{"compound": "a free-standing (001) film of 6 cation layers cut from anatase (I41/amd) TiO2", "system": "2×2 cell, with 6 H2O taken up on each face per 57 Å² cell", "method": "r2SCAN+rVV10", "remark": "not checked against measurements; some molecules are loosely bound and turn easily; sensitive to the arrangement of H", "bond length averaged over cation layer 1 counting inward from the surface with the higher vacuum level E_vac [angstrom]": 1.942, "bond length averaged over cation layer 2 counting inward from the surface with the higher vacuum level E_vac [angstrom]": 1.947, "bond length averaged over cation layer 3 counting inward from the surface with the higher vacuum level E_vac [angstrom]": 1.944, "bond length averaged over cation layer 4 counting inward from the surface with the higher vacuum level E_vac [angstrom]": 1.944, "bond length averaged over cation layer 5 counting inward from the surface with the higher vacuum level E_vac [angstrom]": 1.946, "bond length averaged over cation layer 6 counting inward from the surface with the higher vacuum level E_vac [angstrom]": 1.938}
{"compound": "amorphous In-Ga-Zn-O (In:Ga:Zn = 4:2:3)", "system": "In atom (bonded to 5 O; 3.75 Å from the defect) at an O vacancy holding one H (charge -1; as H on metal; the missing O was bonded to 3 In; nearest metals In at 1.4 Å, In at 2.1 Å, In at 2.3 Å, Zn at 2.9 Å and Zn at 3.3 Å)", "method": "HSE06 on r2SCAN geometries", "remark": "such values missed their lab check, which had only other elements; a learned potential made the glass; it may ionize in a larger cell; metals trap two of the electrons, and in HSE06 such forms are almost never as stable as charge +1", "quadrupole coupling constant C_Q of ¹¹⁵In [MHz]": -227}
{"compound": "beta-gallium sesquioxide", "space_group": "C2/m", "system": "P_O defect, defect charge +1, O site with CN = 3, host d(O–Ga) = 1.84–1.94 Å", "method": "r2SCAN", "remark": "such values missed their lab check", "initial-state O 1s core-level shift ΔE_B with respect to the perfect crystal for the atom at 1.7 Å from the defect centre [eV]": 2.59, "initial-state O 1s core-level shift ΔE_B with respect to the perfect crystal for the atom at 2.7 Å from the defect centre [eV]": 0.06, "initial-state O 1s core-level shift ΔE_B with respect to the perfect crystal for the atom at 2.8 Å from the defect centre [eV]": 0.06, "mean initial-state O 1s binding energy shift of 2 atoms at 3.0 Å from the defect centre, relative to the pristine crystal [eV]": 0.36, "O 1s BE(defective) − BE(pristine), initial state only, 2-atom mean for the lower-valued of 2 kinds of site at 3.2 Å from the defect centre [eV]": 0.17, "O 1s BE(defective) − BE(pristine), initial state only, 2-atom mean for the higher-valued of 2 kinds of site at 3.2 Å from the defect centre [eV]": 0.47}
{"compound": "TiN(111), with a full layer of O in the places of the next N, and H on one O in three", "system": "N atom (bonded to 2 H, and to Ti of the surface) of intact adsorbed NH2, coverage 1.08 per nm²", "method": "RPBE ΔSCF on r2SCAN+rVV10 geometries", "remark": "its lab check passed, but had no case like this; an idealized termination; at best metastable, as a reacted form is lower; a bond of the surface opens; the hole is probably overscreened in this small cell", "E_B(N 1s) (E_F = 0, calibrated to one experimental line) [eV]": 398.74, "N 1s binding energy shift relative to the substrate peak [eV]": 1.53}
{"compound": "clean (110) surface of molybdenum", "system": "reaction C4H9S* → C4H8 + SH* at a full inhibitor layer of butanethiol (bound by BuSH → C4H9S* + ½ H2; 5.9 per nm²), surface cell area 1.54 nm²", "method": "transition-state theory on optB88-vdW//r2SCAN+rVV10", "remark": "r2SCAN+rVV10 missed its lab check on layers' densities and losses; with estimated vibrations", "log10 of the desorption rate constant of the gaseous product in s⁻¹ at 250 °C": 12.4}
{"compound": "R-type (AbA BcB) heterobilayer of MoSSe atop WSe2 (Se-Mo-S with Se at the interface)", "system": "sites labeled bottom to top, uppercase for anions and lowercase for cations, strained to the same lattice parameter", "method": "r2SCAN+rVV10", "remark": "not checked against measurements", "E_VBM(Γ) − E_vac (top side) [eV]": -6.015, "contribution of layer 1 from the bottom to the valence band maximum [%]": 26, "contribution of layer 2 from the bottom to the valence band maximum [%]": 74, "E_CBM(K) − E_vac (top side) [eV]": -4.733, "layer-projected weight of the conduction band minimum (CBM) on layer 1 from the bottom [%]": 0.00, "layer-projected weight of the conduction band minimum (CBM) on layer 2 from the bottom [%]": 100}
{"compound": "non-crystalline In2O3", "system": "In atom (bonded to 6 O; 3.98 Å from the defect) at interstitial H (charge -1; as H on metal; nearest metals In at 1.9 Å, In at 2.0 Å, In at 2.8 Å, In at 2.8 Å and In at 3.1 Å)", "method": "HSE06 on r2SCAN geometries", "remark": "such values missed their lab check, which had only other elements; a learned potential made the glass; usually not the lowest form at this charge; includes a lasting rearrangement of the glass", "quadrupole coupling constant C_Q of ¹¹⁵In [MHz]": 199}
{"compound": "Ruddlesden-Popper Sr3Ti2O7 with 1 La_Sr + 1 Sc_Ti in a supercell of 2 formula units", "system": "lowest arrangement found, stress-free, space group P1, the ideal Ruddlesden-Popper cell's axes a ≤ b, single domain at 0 K and fixed strain", "method": "LDA", "remark": "the same calculation in r2SCAN+rVV10 missed its lab check; the cell is polar, so this may be a frozen ferroelectric's response", "relative permittivity ε_r in the a direction from the D–E chord between ±1 MV/cm": 68.6, "field-induced polarization along a at 1 MV/cm (stiffer sense) [μC/cm²]": 5.58, "energy storage density (ESD) at 1 MV/cm in the stiffer of the ±a directions [J/cm³]": 2.66, "dielectric polarisation induced along a by a 1 MV cm⁻¹ field in the higher-permittivity sense [μC/cm²]": 6.39, "energy storage density at 1 MV/cm along the a axis, in the softer sense [J/cm³]": 3.17}
{"compound": "chlorinated monoclinic HfO2(-111), with 9.2 Cl per nm²", "system": "reaction Hf(CH3)2* + Cl* + CH4(g) → Hf(CH3)3* + HCl(g) at a top Hf atom (originally bonded to 4 O and 3 Cl), 1.31 nm² cell", "method": "HSE06-D3(BJ)//r2SCAN+rVV10", "remark": "not checked against measurements; includes the strain of a crowded layer; may include a rearrangement of the surface", "ΔE_uptake of the ligand [eV]": 2.39}
{"compound": "CH3C(C)CCCH3 adsorbed on Ru(10-11)", "method": "optB88-vdW//rev-vdW-DF2", "remark": "the same calculation in rev-vdW-DF2 missed its lab check", "E_f (vs. CH4(g), H2(g)) [eV]": 4.18}
{"compound": "Al(Me-amd)(CH3)2 adsorbed on Al/Ir-terminated IrAl(110)", "system": "Me-amd: N,N'-dimethylacetamidinate", "method": "optB88-vdW//rev-vdW-DF2", "remark": "the same calculation in rev-vdW-DF2 missed its lab check", "adsorption energy, with more negative values meaning stronger binding [eV]": -2.00, "formation energy ΔE_f with respect to solid aluminum and gaseous CH4, NH3 and H2 [eV]": 2.29}
{"compound": "CoSi2", "space_group": "Fm-3m", "system": "interstitial Si", "method": "r2SCAN", "remark": "not checked against measurements; its lowest form is Si on Co's site plus Co interstitial", "effective energy of formation of the defect at 300 °C, stoichiometric crystal [eV]": 1.45, "binding energy of the complex (isolated defects minus complex) for Si on Co's site and Co interstitial [eV]": -0.26}
{"compound": "amorphous Al2O3/amorphous InGaZn4O7 heterostructure", "system": "Ga atom (bonded to 5 O at 1.84 to 2.01 Å; 4.6 Å into the amorphous InGaZn4O7 from the interface) in a stack", "method": "HSE06", "remark": "one small model of the interface", "net charge on Ga from ground-state IAO population analysis [e]": 0.96}
{"compound": "gas-phase reaction e + GeCl2 → GeCl + Cl⁺ + 2e", "method": "CCSD(T)//ωB97X-D3(BJ)", "remark": "not checked against measurements", "thermodynamic threshold (T = 0 K) [eV]": 16.92}
{"compound": "the gas-phase reaction YCp2H → YCp2 + H", "method": "ωB97M-V//PBE0-D3(BJ)", "remark": "not checked against measurements", "bond strength as the dissociation enthalpy at T = 298 K [kJ mol⁻¹]": 321.8, "Gibbs free energy of reaction at 298 K and 1 bar [kJ mol⁻¹]": 290, "Gibbs free energy of reaction at 500 K and 1 bar [kJ mol⁻¹]": 268, "Gibbs free energy of reaction at 700 K and 1 bar [kJ mol⁻¹]": 245}
{"compound": "the gas-phase dissociative electron attachment e⁻ + GeMe3(NSi2H6) → GeMe3 + NSi2H6⁻", "method": "ωB97M-V//ωB97X-D3(BJ)", "remark": "not checked against measurements", "thermodynamic threshold (T = 0 K) [eV]": 1.20}